Simulation summary

According to PBE0-D3(BJ) on r2SCAN+rVV10 geometries, the reaction Si-N + H2S → Si-SH + H-N of one molecule with one Si-N bond in amorphous Si2N2O (at one 1.75 Å bond picked as typical, with the attacked Si bonded to 1 O and 3 N, and the leaving N to 3 Si at angles of 87° and 134° to the bond) (remark: a learned potential made the glass; the attacked bond doesn't fully break) has a calculated zone-centre energy gap of the cell at the reaction's saddle point of 5.65 eV and a calculated Γ-point band gap of the product supercell of 5.40 eV.
According to r2SCAN, substitutional Ni on the Si site in zinc blende Si₀.₅Ge₀.₅ (an ordered alloy, in its lowest form at each charge) (remark: not checked against measurements) has a lowest principal value of the defect elastic dipole, q = +1, Fermi energy at the valence-band maximum (expansion positive) of -4.5 eV, a middle eigenvalue of the elastic dipole tensor, charge state +1, E_F at the valence band maximum (positive for lattice expansion) of -4.5 eV and a highest principal component of the elastic dipole tensor, P_max (charge state +1, Fermi level at the valence band maximum, positive for expansion of the host) of 1.9 eV.
At the PBEsol on r2SCAN geometries level, vacancy-mediated Al self-diffusion in AuAl₂ (Fm3̄m, No. 225) (self-diffusion) (remark: not checked against measurements; activation energies built on it missed their lab check) shows an activation energy for migration in three dimensions of 0.95 eV.
According to DD-PBE0 on HSE06 geometries, Al on Zr's site next to interstitial H in monoclinic ZrO2 (P21/c) (charge -1, spin 1/2, about C1 symmetry, nucleus: O with 4 Zr at 2.16 to 2.28 Å, 2.18 Å from the atom with the most spin) (remark: this charge is never the stable one; the sign means little, as η is near 1) has a ¹⁷O quadrupole coupling constant of 0.44 MHz.
At the r2SCAN+rVV10 level, a Zn atom (bonded to 3 O of the surface) of the adsorbed product of the step O-H* + O-ZnEt* → (O)2Zn* + C2H6 (earlier: ZnEt2 binds at O-H and loses Et as C2H6) on hydroxylated α-Al₂O₃(0001) surface with 15.3 bridging OH groups per nm² (coverage 0.73 per nm²) (remark: the product may have lower forms) shows a minimum adsorbate–substrate bond length d(Zn–O) of 1.79 Å, a maximum Zn–O bond distance to the substrate of 1.93 Å and a vertical position with respect to the top non-H surface atom prior to adsorption of 0.3 Å.
At the r2SCAN level, an O atom (bonded to 3 In; 2.39 Å from the defect) at interstitial H (charge -1; as H on metal; nearest metals Zn at 1.9 Å, In at 1.9 Å, In at 2.1 Å, In at 3.1 Å and In at 3.2 Å) in amorphous In-Ga-Zn oxide (In:Ga:Zn = 3:1:1) (remark: such values missed their lab check; a learned potential made the glass; usually not the lowest form at this charge; includes a lasting rearrangement of the glass) shows a ¹⁷O quadrupole coupling C_Q (eQV_zz/h) of 5.84 MHz and a quadrupolar asymmetry parameter η_Q of 0.26.
At the r2SCAN on r2SCAN+rVV10 geometries level, I41/amd TiO₂ (anatase) as a freestanding (110) slab 12 cation layers thick (with 3 H2O taken up on each face per 25 Å² cell) (remark: not checked against measurements; these methods wrongly put other TiO2 phases below rutile) shows an energy relative to bulk rutile (P42/mnm) and isolated H₂O at 0 K of -231.7 meV per cation and a bulk energy difference ΔE (parent crystal minus P42/mnm rutile) of -42.5 meV per cation.
At the HSE06 on r2SCAN geometries level, an In atom (bonded to 6 O; 2.03 Å from the defect) at an O vacancy (charge +2; the missing O was bonded to 3 In and 1 Zn; nearest metals In at 2.0 Å, Zn at 2.4 Å, In at 2.5 Å, In at 2.6 Å and Zn at 3.2 Å) in amorphous indium zinc oxide with an atomic In:Zn ratio of 2:1 (remark: such values missed their lab check, which had only other elements; a learned potential made the glass) shows a quadrupole coupling constant C_Q of ¹¹⁵In of -114 MHz.
According to PBE0-D3(BJ)/SMD//B3LYP-D4, the aqueous cleavage of the Si-H bond of Si(OH)-H on an edge of a ten-atom cage cut from silicon and capped with H, as on a (100) face (a cluster model of silicon) by acid hydrolysis with H3O⁺ (3 further explicit waters, etchant at 1 mol/L, direct path with no adduct) (remark: this method missed its lab check; probably too high, as the hydronium must stay beside the bond) has a Gibbs free energy of association of the separated reactants into the reactant complex at 25 °C of 19.4 kJ/mol, a ΔG(separated reactants → TS) at 25 °C for Si–H rupture accompanied by Si–O formation and H transfer of 111.6 kJ/mol and a free energy of the product complex with respect to the isolated reactants at 25 °C of -34.0 kJ/mol.
At the harmonic transition-state theory on rev-vdW-DF2 level, the reaction RuH2(PF3)4* → RuH(PF3)4* + H* on Ru(0001) precovered with 5.7 CO per nm² (1.59 nm² cell) (remark: this method missed its lab check on clean surfaces' barriers; it may split as it lands; may be too fast, as any rise to the separated fragments isn't counted) shows a base-10 logarithm of the forward reaction rate constant in s⁻¹ at 200 °C of 11.7, a base-10 logarithm of the forward reaction rate constant in s⁻¹ at 300 °C of 11.9 and a base-10 logarithm of the forward reaction rate constant in s⁻¹ at 400 °C of 12.1.
At the RPBE//rev-vdW-DF2 level, the reaction Hf(N(CH3)2)4* → Hf(N(CH3)2)3* + N(CH3)2* on Si-terminated HfSi(210) (axes b < c < a) (remark: the reactant is unbound in this method, so this means little) shows an activation energy (E_a) relative to the adsorbed reactant state of 0.25 eV.
At the ωB97M-V/SMD//B3LYP-D4 level, the second intermediate in the aqueous cleavage of the Hf-O bond of HfF3-OSi(OH)3 (a cluster model of a silicate of Hf) by HCl (3 further explicit waters, etchant at 1 mol/L, its parts already together, a path on which the metal first binds the new group; at this point: with the bond whole and a new group other than water on the metal) shows a WBI of the Hf–O bond to the leaving group of 0.35, a net atomic charge of the hafnium centre from intrinsic atomic orbitals of 1.79 e, a charge of the departing O atom in the intrinsic atomic orbital basis of -0.86 e and a Hf-Cl Wiberg bond order (new bond) of 0.65.
According to r2SCAN, the recoil ejection of HfF from the surface of fluorinated monoclinic HfO2(-111), with 18.3 F per nm² (kick along the outward normal to the group HfF as a whole with ligands that it shared with its neighbours, which has 4 Hf-O, 3 Hf-F and 1 F-Hf bonds to the surface and whose Hf lies 2.72 Å below the highest atom, 1.31 nm² cell at 0 K) has an average Bader charge on the bonded F neighbours prior to recoil of -0.74 e, an average Bader charge on the bonded Hf neighbours prior to recoil of 2.73 e and an average Bader charge on the bonded O neighbours prior to recoil of -1.32 e.
According to harmonic transition-state theory on r2SCAN+rVV10//rev-vdW-DF2, the reaction Rh(EtCp)(chd)* → Rh(cyclo[CH2CHCHCHCHCH])(EtCp)* + H* on Rh(211) precovered with 1.1 (EtCp) per nm² (1.78 nm² cell, chd: 1,3-cyclohexadiene) (remark: the same calculation in rev-vdW-DF2 missed its lab check on clean surfaces' barriers; the slab's lower magnetic state isn't used; may be too fast, as any rise to the separated fragments isn't counted) has a log10 of the reactive uptake coefficient at 300 °C, excluding site blocking by the layer of 0.0.
According to harmonic transition-state theory on r2SCAN+rVV10//rev-vdW-DF2, Hf(NH₂)F₂(ads) → Hf(NH)F₂(ads) + H(ads) on HfN(100) with mixed Hf/N termination (remark: the same calculation in rev-vdW-DF2 missed its lab check on barriers; the barrier may be too low, as DFT didn't follow the whole path) has a base-10 logarithm of the forward reaction rate constant in s⁻¹ at 200 °C of 5.5, a base-10 logarithm of the forward reaction rate constant in s⁻¹ at 300 °C of 6.8, a base-10 logarithm of the forward reaction rate constant in s⁻¹ at 400 °C of 7.7 and a log10 of the reverse rate constant in s⁻¹ at 300 °C, per site at unit coverages of 2.2.
At the r2SCAN level, Pd on N's site in Nb2N (P-31m) (the lowest of the inequivalent sites, rich limits set by the pure elements or spontaneous vacancies, ignoring other compounds) (remark: not checked against measurements) shows a solution energy of Pd under Nb-rich conditions, relative to bulk Pd of 4.04 eV and a solution energy of Pd under N-rich conditions, relative to bulk Pd of 7.19 eV.